r2SCAN meta-GGA run on ZrGe2O6 (P42/mnm) finished: heat of formation = -2.35 eV per atom
r2SCAN+rVV10 run on La6WO12 (No. 148) finished: heat of formation = -3.56 eV per atom [experiment: La6WO12 (phase not stated): formation enthalpy -6412 kJ/mol]
r2SCANh run on CuCd2GaTe4 (No. 82) finished: heat of formation = -0.50 eV per atom
r2SCAN meta-GGA run on Ni2TiO4 (No. 91) finished: heat of formation = -2.03 eV per atom
r2SCAN meta-GGA run on Sr3CdO (P4/mmm) finished: heat of formation = -1.30 eV per atom
HSEsol run on TiAl31Bi16Sb16 (No. 5) finished: heat of formation = -0.12 eV per atom
r2SCAN+rVV10 run on Rb2AgVS4 (No. 70) finished: heat of formation = -1.13 eV per atom
r2SCAN meta-GGA run on Nd4NiGa18 (No. 139) finished: heat of formation = -0.48 eV per atom